First-principles data

Calculations on a sheet of TlGaTe2 (+0.75% uniaxial strain in its plane, at right angles to a shortest lattice vector) with DFT (PBEsol) yield a mean nearest-neighbor separation of 2.695 Å, an out-of-plane distance between the outermost atoms of 5.318 Å, a smallest first-neighbour distance of tellurium of 2.710 Å, a longest Te bond length in the first coordination shell of 2.854 Å and an in-plane strain perpendicular to the loading direction of -0.174 %.